Calculated properties

crystal  symmetry  theory  remark  top zone-centre optical mode [cm-1]
2H-ScCuO2  -  DFT-PBEsol  without LO-TO splitting  740
ordered Cd0.5Mg0.5S  P3m1  PET-OMAD-S (machine-learned potential)  without LO-TO splitting  325